According to r²SCAN, Co2Ga5Ge (Pnnm) has a net magnetization of 0.00 μB/atom. According to r2SCAN+U, Na3Fe2O5 (P-1) has a net magnetization of 0.50 μB/atom.